DFT results

Task: estimate the HSE06 result for Mo8VTi15Zr8 in I4mm.
Answer: DOS within ~0.4 eV of E_F 1.043 states/eV per atom

Q: What does PBEsol give for Mg-site In in GaCuLaMg in F-43m (1 in 8)?
A: The DOS within ~0.4 eV of E_F is 0.440 states/eV per atom.

Task: estimate the r2SCAN result for Nb-site Zr in cubic NbBaO3 (1 in 8).
Answer: DOS within ~0.4 eV of E_F 0.271 states/eV per atom

Task: estimate the r2SCAN+D3(BJ) result for Se-site Cl (site 3 of 4) in Mo3TaSe8 in Pmm2 (1 in 16).
Answer: DOS within ~0.4 eV of E_F 0.366 states/eV per atom

Task: estimate the MS1 result for neutral interstitial As in Cu4SrAs2 in P42/mnm (28-atom cell).
Answer: DOS within ~0.4 eV of E_F 0.275 states/eV per atom

Q: What does PBEsol give for Zr4H3F in I-42m?
A: The DOS within ~0.4 eV of E_F is 0.512 states/eV per atom.

Task: estimate the PBEsol result for Chevrel-phase Mo6KS8.
Answer: DOS within ~0.4 eV of E_F 0.567 states/eV per atom

Q: What does r2SCAN give for Ru-site Ag in Ru2MgGe2 in I4/mmm (1 in 10)?
A: The DOS within ~0.4 eV of E_F is 0.378 states/eV per atom.

Task: estimate the r2SCAN result for neutral Rh on the Co site (site 1 of 2) in Al6Ni3Co2Rh in Amm2 (24-atom cell).
Answer: DOS within ~0.4 eV of E_F 0.443 states/eV per atom

Task: estimate the SOGGA11 result for PuNTe in P4/nmm.
Answer: DOS within ~0.4 eV of E_F 1.653 states/eV per atom, spin polarization P close to the Fermi level 71.10 % and largest on-site spin moment 3.999 μB

Task: estimate the HSE06 result for WHf5 in Cmmm.
Answer: DOS within ~0.4 eV of E_F 0.755 states/eV per atom

Q: What does N12 give for Ag2AuPt in Pmm2?
A: The DOS within ~0.4 eV of E_F is 0.371 states/eV per atom.